First-principles data

Q: What does RPBE give for a single Co adatom on one pseudomorphic layer of Au grown on Ru(0001) (remark: not checked against measurements; the added element's arrangement is assumed)?
A: The hopping barrier along the easiest diffusion direction is 0.111 eV and the activation barrier for atomic exchange between the adatom and the surface layer is 0.463 eV.

Task: estimate the optB88-vdW//r2SCAN+rVV10 result for the reaction MoCl5 → MoCl4* + Cl* at a full inhibitor layer of methanesulfonic acid (bound by MeSO3H → CH3SO3* + ½ H2; 6.1 per nm²), less one molecule per cell, on clean W(110) surface (1.48 nm² periodic slab model) (remark: not checked against measurements; the inhibitors move aside, over an unknown barrier).
Answer: ΔE_rxn (separated reactants → adsorbed products) -1.76 eV

Q: What does r2SCAN-D4//ωB97X-D3(BJ) give for gaseous GeMe(OMe) (name: methoxo(methyl)germanium) (remark: not checked against measurements)?
A: The first vertical ionization energy is 8.42 eV, the adiabatic ionization potential is 8.07 eV, the vertical EA is 0.31 eV, the adiabatic electron affinity (AEA) is 0.51 eV and the anion VDE is 0.64 eV.

Task: estimate the ωB97M-V without VV10//ωB97X-D3(BJ) result for gaseous SbF5 (name: antimony pentafluoride).
Answer: permanent dipole moment (PDM) 0.01 D